Computed values

| Compound | Symmetry | Method | Remark | Result |
|---|---|---|---|---|
| K4Ni3O6 | P1 | r²SCAN+U | - | hole effective mass at 7 degrees from the crystallographic a direction 12 m0; hole effective mass mh* at 8° from the b* axis 48 m0 |
| Sc6Cu7Zn16 | Fm-3m | DFT (r2SCAN) | - | interband part of Im ε(ω) at a photon energy of 3 eV 9.0; interband part of Im ε(ω) at a photon energy of 5 eV 11 |
| Cu3NiF6 | C2/m | r²SCAN+U | - | average net Bader charge per Cu atom 0.97 e; average net Bader charge per Ni atom 1.50 e; average net Bader charge per F atom -0.73 e |
| CaLa3Bi2 | P-4m2 | r²SCAN+rVV10 | - | magnetization M 0.00 Bohr magnetons per atom |
| BiAs3 | R-3m | r²SCAN+rVV10 | - | optical reflectivity R at 450 nm 51 %; optical reflectivity R at 550 nm 50 %; optical reflectivity R at 633 nm 50 %; optical reflectivity R at 650 nm 50 % |
| PtRhO4 | P2/m | DFT (r2SCAN) | - | Pt 5d electron count per atom (filled states) 7.5; centroid of the occupied Pt 5d PDOS (EF = 0) -4.73 eV; Rh 4d electron count per atom (filled states) 7.0; centroid of the occupied Rh 4d PDOS (EF = 0) -3.50 eV; O 2p electron count per atom (filled states) 4.8; centroid of the occupied O 2p PDOS (EF = 0) -4.72 eV |
| Na3NdEr2Te6 | C2/m | r²SCAN+rVV10 shifted to the HSE06 gap | 4f levels left out | calculated excess of the optical onset over the energy gap 1.05 eV; optical absorption edge at 10 μm⁻¹ (direct transitions only) 2.91 eV; α at 589 nm (direct transitions only) 0.00 per μm; ideal PCE at 0.5 μm absorber thickness (direct transitions only) 4.6 % |
| CaIn5S8 | F-43m | r²SCAN+rVV10 | - | optical reflectivity R at 450 nm 22 %; optical reflectivity R at 550 nm 18 %; optical reflectivity R at 633 nm 15 %; optical reflectivity R at 650 nm 15 % |